Calculated properties

* Cu(C2H4) adsorbed on Al/Cu-terminated θ-CuAl2(101): rev-vdW-DF2 shortest adsorbate-to-substrate Cu–Al bond distance 2.47 Å, shortest bond from adsorbate Cu to surface Cu 2.57 Å, longest Cu–C bond in the adsorbed species 2.19 Å, carbon–hydrogen bond length in the adsorbate 1.09 Å, intra-adsorbate C–C bond length 1.37 Å